Formula	Space group	Functional	Result
SrCa$_2$PdO$_5$	Immm	r2SCAN meta-GGA	electrons per atom (filled shells, Pd 4d) 7.8; band centre from the valence band top (filled shells, Pd 4d) -4.08 eV; electrons per atom (filled shells, O 2p) 5.2; band centre from the valence band top (filled shells, O 2p) -2.27 eV
Pt4Au	R-3m	r2SCAN meta-GGA	electrons per atom (filled shells, Pt 5d) 9.0; band centre from the Fermi level (filled shells, Pt 5d) -3.22 eV; electrons per atom (filled shells, Au 5d) 9.7; band centre from the Fermi level (filled shells, Au 5d) -4.31 eV
C$_{20}$H$_{13}$BrO$_5$	P$\bar{1}$	r2SCAN+rVV10	electrons per atom (filled shells, C 2p) 2.6; band centre from the valence band top (filled shells, C 2p) -5.08 eV; electrons per atom (filled shells, H 1s) 0.7; band centre from the valence band top (filled shells, H 1s) -5.45 eV; electrons per atom (filled shells, O 2p) 4.4; band centre from the valence band top (filled shells, O 2p) -3.66 eV
Bi$_2$GeS$_4$	Pnma	r2SCAN+rVV10	electrons per atom (filled shells, Bi 6s) 2.0; band centre from the valence band top (filled shells, Bi 6s) -10.16 eV; electrons per atom (filled shells, Bi 6p) 2.2; electrons per atom (filled shells, Ge 4s) 1.9; band centre from the valence band top (filled shells, Ge 4s) -6.31 eV; electrons per atom (filled shells, Ge 4p) 1.8